uncovered TiN(100) vs. amorphous Si3N4 functionalized with NH2 at 4.3/nm² and NH at 4.3/nm², initial uptake of tricarbonyl(trimethylenemethane)ruthenium after the inhibitor butanethiol (100 Pa; a layer with a one-molecule gap in each cell wherever it stays), partial pressure of the precursor: 10 Pa / transition-state theory on r2SCAN+rVV10 (no better than guessing on published processes) (remark: this method missed its lab check on sticking probabilities; first steps on ideal surfaces, not a film's selectivity; one patch of a glass that a learned potential made; the limits are for a further step that takes 1 s or no time; the slab has a lower form; this approach missed its lab check on selectivity; uptake on TiN(100) is rough) / lower limit of log10 of the uptake rate on TiN(100) over that on Si3N4 (150 °C): -22.9 / lower limit of log10 of the uptake rate on TiN(100) over that on Si3N4 (250 °C): -18.9 / lower limit of log10 of the uptake rate on TiN(100) over that on Si3N4 (350 °C): -16.1 / upper limit of log10 of the uptake rate on TiN(100) over that on Si3N4 (150 °C): -18.9 / upper limit of log10 of the uptake rate on TiN(100) over that on Si3N4 (250 °C): -13.9 / upper limit of log10 of the uptake rate on TiN(100) over that on Si3N4 (350 °C): -12.0